Calculated properties

According to TASK, an In vacancy near the interface of HfO2 on In-terminated InAs(001) (6.7 Å into the InAs from interface 2, the lower cation-terminated (001) face of InAs against HfO2, at a site bonded to 4 As) (remark: one site in one model; a metastable level in HSE06; the defect moves or rebonds away from this site; the same calculation in HSE06 missed its lab check) has a Fermi level position above the InAs VBM where the stable charge state changes between +3 and +2 of 0.28 eV. At the DFT (r2SCAN) level, S on Ge's site next to a vacancy of Ge in diamond-cubic Ge (Fd-3m) (at the measured lattice, charge -2, C3v symmetry, atom: the defect's S, with 3 Ge as neighbours) (remark: a nearby empty level may soften the modes too much) shows a largest principal self-force constant with all other atoms frozen of 6.53 eV/Å², an on-site force constant along the intermediate principal axis (all other atoms fixed) of 6.52 eV/Å² and a smallest eigenvalue of the on-site force-constant matrix with all other atoms held fixed of 3.91 eV/Å². According to LAK on r²SCAN geometries, an O atom (bonded to 1 In, 1 Ga and 2 Zn; 3.12 Å from the defect) at interstitial H (charge +1; as a hydroxyl; nearest metals Ga at 2.2 Å, Zn at 2.4 Å, Zn at 2.6 Å, Ga at 2.9 Å and In at 2.9 Å) in amorphous mixed oxide of indium, gallium and zinc in the atomic proportions 2:1:3 (remark: such values missed their lab check; a learned potential made the glass; the sign means little, as η is near 1) has a ¹⁷O quadrupolar coupling constant C_Q of 1.27 MHz. At the RPBE on rescaled rev-vdW-DF2 geometries level, In in place of one Si atom 0.7 Å below the Si/Ti-terminated TiSi(210) surface (axes b < c < a, In relaxes off the site) (remark: the same calculation in rev-vdW-DF2 missed its lab check on pure metals) shows a ΔE_sub (In from InH3(g) − 3/2 H2(g), Si to Si(s)) of -0.15 eV and a solute segregation energy (zero at the corresponding site 5.0 Å deep, negative where this site is more stable) of -0.82 eV. According to optB88-vdW//rev-vdW-DF2, the cyclic adsorbate cyclo[CCCCHCHCH] on a Rh(100) slab (remark: the same calculation in rev-vdW-DF2 missed its lab check) has a formation energy relative to CH4(g) and H2(g) of 7.08 eV. According to DFT (PBEsol), the band of the antisymmetric C-H stretch of CH3 bonded to O (6 modes per cell) at the reacting site before the step O-H* + O-Hf(OMe)3* → (O)2Hf(OMe)2* + MeOH (earlier: Hf(OMe)4 monomer binds at O-H and loses OMe as MeOH) on a-SiO2 (4.1 OH/nm²) (cell area 1.5 nm²) (remark: not checked against measurements; one small patch, and a learned potential made the glass) has a surface-normal component of the infrared intensity per cell of 22 km/mol. At the LC-ωPBE-D3(BJ)/SMD//B3LYP-D4 level, Si–H bond cleavage in SiH(OH)2-H by HF2⁻ in aqueous solution (associative attack at 1 molar etchant, with 3 more water molecules included explicitly) (remark: this method missed its lab check; the change with temperature is unreliable) shows a log10 of the Eyring rate constant per bond (s⁻¹) at 80 °C and 1 M etchant of 2.4. At the r²SCAN+rVV10//rev-vdW-DF2 level, CH2CCHCC on Al-terminated NiAl(100) (remark: the same calculation in rev-vdW-DF2 missed its lab check) shows a formation energy relative to CH4(g) and H2(g) of 6.44 eV. According to DD-PBE0 on HSE06 geometries, Ga on Mg's site next to a vacancy of Mg in MgO (Fm-3m) (charge 0, spin 1/2, about Cs symmetry, nucleus: Ga with 6 O at 1.95 to 2.13 Å, part of the defect, 4.6 Å from the atom with the most spin) (remark: HSE06, which gave the structure, may spread the hole too far; the isotropic part lacks core polarization) has a ⁶⁹Ga isotropic hyperfine coupling of -1.74 MHz and a dipolar hyperfine coupling T(⁶⁹Ga) (A∥ = A_iso + 2T) of 0.20 MHz. At the RPBE ΔSCF on r²SCAN+rVV10 geometries level, a C atom (bonded to 3 H and Hf, and to 3 Mo of the surface) of intact adsorbed Hf(MeCp)2Me(OMe) on bare (110)-oriented molybdenum surface (coverage = 0.65/nm2) (remark: its lab check passed, but had no case like this; partly dissociated, with a bond stretched by over 18%; at best metastable, as a reacted form is lower) shows a C 1s BE (vs. EF, one-point calibration to experiment) of 284.95 eV. At the DFT (r2SCAN) level, ZnCu (Pm-3m) shows an a-axis length of 2.919 Å. When it is measured, a = 2.94 Å (β', B2, phase below 450 °C). At the r²SCAN ΔSCF on r²SCAN+rVV10 geometries level, an O atom (in CO2; bonded to C, and to 2 Hf of the surface) of reacted CO2 (turned into CH2NO2 (with NH2 from the slab, on Hf)) on aminated monoclinic HfO2(001), with 3.8 bridging NH2 and 3.8 bridging OH per nm² (coverage 0.95 per nm²) (remark: not checked against measurements; the surface is metastable, as it has a lower form; other products may be lower) shows a ΔBE(O 1s) vs. O bonded to C in CO2(g) of -4.60 eV, an O 1s BE shift, initial-state part (reference: O bonded to C in gas-phase CO2) of -1.97 eV and a core-hole screening part of the O 1s CLS relative to O bonded to C in an isolated CO2 molecule of -2.63 eV.